Calculated properties

ErPdSb (space group F-43m)
functional: DFT-r2SCAN
average Bader volume of Er: 16.3 Å^3
average Bader volume of Pd: 22.3 Å^3
average Bader volume of Sb: 30.6 Å^3

BaGaNbO5 (space group C2/c)
functional: DFT-r2SCAN
average Bader volume of Ba: 23.4 Å^3
average Bader volume of Ga: 9.2 Å^3
average Bader volume of Nb: 8.9 Å^3
average Bader volume of O: 14.9 Å^3

YAu2Zn4 (space group Cmmm)
functional: DFT-r2SCAN
average Bader volume of Y: 15.4 Å^3
average Bader volume of Au: 25.4 Å^3
average Bader volume of Zn: 14.6 Å^3

AlCrO3 (space group R-3)
functional: r²SCAN+U
average Bader volume of Cr: 7.6 Å^3
average Bader volume of Al: 3.2 Å^3
average Bader volume of O: 11.6 Å^3